GGA-PBEsol run on hcp Co (P6₃/mmc, hexagonal), uniaxial strain ε = +1% along [1-100] finished: lowest Γ-point phonon frequency excluding acoustic modes (imaginary reported as negative) = 162.0 cm⁻¹
GGA-PBEsol run on Au₂Ni₃Sn₂ (R-3m, rhombohedral) finished: lowest Γ-point phonon frequency excluding acoustic modes (imaginary reported as negative) = 65.22 cm⁻¹, basal-plane ρe-ph at 300 K = 10.22 micro-ohm cm, ρph(300 K) along c = 18.30 micro-ohm cm, electron-phonon coupling constant λ = 0.302, electron mean free path λ (300 K) = 8.868 nm